Computed values

Q: What does GGA-PBEsol give for PdCo₂GeSi₂ (space group No. 123) (at 12 GPa)?
A: The volume is 11.5 A^3/atom.

Q: What does AM05 give for LiMgPtPb (space group F-43m)?
A: The volume is 17.7 A^3/atom.